First-principles data

subsurface interstitial C under the Ru(0001) surface, 1.7 C atoms/nm², most stable site up to 2.15 Å deep
functional: r2SCAN+rVV10 on rescaled rev-vdW-DF2 geometries
remark: the same calculation in rev-vdW-DF2 missed its lab check on pure metals
ΔE_abs of C vs. gas-phase CH4 − 2 H2 (negative = exothermic): 2.56 eV
energy relative to adsorbed C: 1.33 eV

subsurface hydrogen occupying an interstitial position in Cu(111), 2.0 H atoms/nm², lowest-energy site within 2.15 Å below the surface
functional: rev-vdW-DF2
remark: this method missed its lab check on pure metals
energy change per hydrogen atom absorbed from H2 gas (negative if energy is released): 0.50 eV
energy relative to adsorbed H: 0.70 eV

subsurface P_i in CoSi2(111) (Si termination), 2.0 P atoms/nm², lowest-energy site within 2.58 Å below the surface
functional: RPBE on rescaled rev-vdW-DF2 geometries
remark: the same calculation in rev-vdW-DF2 missed its lab check on pure metals; the thin clean slab is slightly more stable with its upper planes slid; metastable, as a structure with a displaced host atom lies over 1 eV lower
reaction energy ΔE for PH3(g) → absorbed P + 3/2 H2(g) (ΔE < 0 exothermic): 2.84 eV
energy relative to adsorbed P: 3.08 eV